Simulation summary

Within PBEsol, diffusion of the Al vacancy along the metastable form of the Σ5 (310)[001] symmetric tilt grain boundary in θ-CuAl2 (remark: not checked against measurements; metastable, as the host can rebuild around the defect) is found to have a ΔE_seg (reference: same defect in bulk CuAl2, negative = segregation favored) of -1.09 eV.
Within r2SCAN-D4//ωB97X-D3(BJ), the CuI + CH3 → Cu + CH3I abstraction channel in the gas phase (remark: the same calculation in ωB97M-V missed its lab check on activation energies; the saddle lies below the separated products) is found to have a 298 K activation enthalpy for the doublet channel measured from the separated-reactant asymptote of 4.4 kJ/mol.
COS adsorbed on bare NiAl(110) (coverage 1.08 per nm², intact) was studied in r2SCAN+rVV10 (remark: this method missed its lab check; at best metastable, as a reacted form is lower in r2SCAN+rVV10), where its adsorption energy E_ads (negative = exothermic) equals -1.20 eV.
(ethylcyclopentadienyl)(pyrrolyl)ruthenium adsorbed on hydroxylated m-ZrO2(-111) with 4.5 bridging OH/nm² (supercell area of 1.33 nm²) was studied in r2SCAN+rVV10, where its d_min(N_molecule–Zr_surface) equals 2.49 angstrom and its Q_Bader(adsorbate) equals 0.06 e.
tetragonal ZrGeSb (P4/nmm) (crystal structure from r2SCAN) was studied in HSE06 + Boltzmann transport with a constant relaxation time (remark: the same calculation in r2SCAN missed its lab check on Hall coefficients for a constant mean free path; a component's sign depends on the scattering that is assumed; so anisotropic that a polycrystal's value can lie far from the mean), where its normal Hall coefficient at 295 K (low field along a, negative for n-type conduction) equals -1.40 ×10⁻¹⁰ m³/C, its normal Hall coefficient at 295 K in a weak magnetic field parallel to c (negative for n-type conduction) equals 2.59 ×10⁻¹⁰ m³/C and its orientationally averaged weak-field ordinary Hall coefficient at 295 K equals -0.071 ×10⁻¹⁰ m³/C.
F_O in amorphous In-Ga oxide (In:Ga = 1:1) (at an O site with original Ga–O bond lengths of 1.85, 1.88 and 2.04 Å, EF at the CBM, referenced to ½F2 and ½O2) was studied in HISS (remark: a learned potential made the glass; not checked against measurements; one site in one model), where its formation energy at charge -1 equals 1.88 eV.
A Zn atom (bonded to 5 O; 3.54 Å from the defect) at an O vacancy (charge 0; the missing O was bonded to 1 In, 1 Ga and 2 Zn; nearest metals Ga at 1.7 Å, Zn at 1.7 Å, Zn at 1.9 Å, In at 2.8 Å and Ga at 3.5 Å) in amorphous InGaZnO_x (In/Ga/Zn molar ratio 1/3/6) was studied in LAK on r2SCAN geometries (remark: such values missed their lab check; a learned potential made the glass), where its electric quadrupole interaction constant C_Q(⁶⁷Zn) equals -14.5 MHz.
BH2 adsorbed on Mo(110) already carrying 23.2 B adatoms per square nanometre (A = 1.12 nm²) was studied in RPBE//rev-vdW-DF2 (remark: the same calculation in rev-vdW-DF2 missed its lab check on clean surfaces; an adsorbed state may be short-lived), where its formation energy referenced to gas-phase BH3 and H2 equals -1.31 eV and its ΔΔE_ads vs. clean surface (positive = weaker binding) equals 0.75 eV.